Calculations on Ba4Pd2CuAuP4 [Imm2] with PBEsol+DMFT yield a calculated E_gap of 0.0 eV. Calculations on CsCdP [P4/nmm] with DFT (r2SCAN) (remark: doubtful) yield a harmonic average of the effective mass of holes over crystal directions of 0.545 m_0. With r2SCAN-L, we obtain for AuZn [I41/amd, no. 141] a density of electronic states g(E) within roughly 0.2 eV on either side of the Fermi level of 0.178 states/eV per atom and a Fermi-surface average of vF of 12.60 10⁵ m/s. With r2SCAN+D3(BJ)+SOC, we obtain for KHg2AlS4 [I222, no. 23] a harmonic average of the effective mass of holes over crystal directions of 1.556 m_0. With DFT (PBEsol), we obtain for chalcopyrite-type LiPN2 a harmonic average of the effective mass of holes over crystal directions of 1.210 m_0, a shear modulus (VRH average) of 98.81 GPa, an aggregate Young's modulus Y (VRH) of 239.9 GPa, an elastic constant C11 of 266.5 GPa and an elastic constant C12 of 25.99 GPa. Calculations on Zr3RhAl3Sn2 [P-62m] with r2SCAN+D3(BJ) yield a volume per atom of 19 Å³/atom. Calculations on ordered Cs0.75Rb1.25S [Pm, no. 6] with DFT (PBEsol) (remark: without LO-TO splitting) yield a highest phonon wavenumber at q = 0 (without LO–TO splitting) of 185 cm^-1. With hybrid DFT (HSE06), we obtain for InAl5 [P4/mmm, no. 123] a formation energy per atom of 0.1 eV/atom.